Formula  Case  Method  Remark  Result
amorphous InGaZnO4 of low density (5.24 g/cm³)  O atom (bonded to 1 In, 1 Ga and 2 Zn; 3.99 Å from the defect) at interstitial H (charge -1; as a hydroxyl; nearest metals Zn at 2.5 Å, In at 2.7 Å, Zn at 2.7 Å, Ga at 3.0 Å and Zn at 3.2 Å)  DFT-r2SCAN  such values missed their lab check; a learned potential made the glass; metals trap two of the electrons, and in HSE06 such forms are almost never as stable as charge +1; includes a lasting rearrangement of the glass  C_Q (e²qQ/h) of ¹⁷O 2.00 MHz; electric-field-gradient (EFG) asymmetry η 0.31
α-cristobalite SiO2(101) with OSiMe3 and OH coverages of 2.4 and 2.4 nm⁻²  O atom (in CO2; bonded to C) of reacted CO2 (turned into C2H3O2 (with CH3 from the slab, on Si)), coverage 0.61 per nm²  PBEsol ΔSCF on r²SCAN+rVV10 geometries  its lab check passed, but had no case like this; one of several forms of this termination; other products may be lower  E_B(O 1s) (adsorbate-free surface E_vac = 0, calibrated to one experimental line) 537.10 eV; oxygen 1s core-electron binding energy shift (ΔCEBE) from the same level in the substrate -0.12 eV